DFT results

When the gas-phase reaction WH2(O)Cl2 + H2 → WH3(O)Cl + HCl is calculated with ωB97X-D3(BJ), the length of the newly formed W–H bond in the first product is 1.69 Å, the Mayer's bond order for the new tungsten-hydrogen bond in the first-listed product is 0.95, the partial atomic charge (Hirshfeld) on W in product 1 is 0.56 e, the length of the new hydrogen–chlorine bond in the second reaction product is 1.28 Å and the Mayer bond index for the H-Cl bond formed in the second product is 0.99.